DFT results

Within r2SCAN, AlBP2 (P3m1) (remark: doubtful: it includes the strain energy of another functional's geometry) is found to have a formation energy from the elements of -0.02 eV per atom.
ordered Ga₀.₅Al₀.₅N (C2/m) was studied in LDA (remark: doubtful: it includes the strain energy of another functional's geometry), where its formation energy from the elements equals -0.98 eV per atom.
Within MACE-MPA-0 (machine-learned potential), TlPbBr₃ (Pm-3m) is found to have a formation energy from the elements of -0.98 eV per atom.
Within MACE-MPA-0 (machine-learned potential), Co3NiGe2 (Pm) is found to have a formation energy from the elements of -0.19 eV per atom.
Within r²SCAN+rVV10, ordered Sc₀.₆In₀.₂Ga₀.₂N (R3m) is found to have a formation energy from the elements of -1.38 eV per atom.
Within MACE-MPA-0 (machine-learned potential), Hf3TiSe8 (Pmm2) is found to have a formation energy from the elements of -1.18 eV per atom.
Within PET-OMAD-S (machine-learned potential), ordered Ga₀.₈₇₅Al₀.₁₂₅P₀.₃₇₅As₀.₆₂₅ (Pm) is found to have a formation energy from the elements of -0.36 eV per atom.
Ba₂BiNbO₆ (P4/mmm) was studied in PBE, where its formation energy from the elements equals -2.32 eV per atom.